First-principles data

HSE06@PBE gives the (100) surface of GaPSe<sub>4</sub> (space group I-4) (6.0 Å film) an electron affinity of 3.90 eV.